{"formula": "rhombohedral GeSb₂Se₄", "sg": "#160", "xc": "PET-OMat-S (machine-learned potential)", "remark": "doubtful: it includes the strain energy of another functional's geometry", "formation energy [eV atom⁻¹]": -0.23}
{"formula": "monoclinic MoSnSSe₃", "sg": "#8", "case": "two-dimensional crystal, 1L", "xc": "PBE+D3(BJ)", "formation energy [eV atom⁻¹]": -0.21}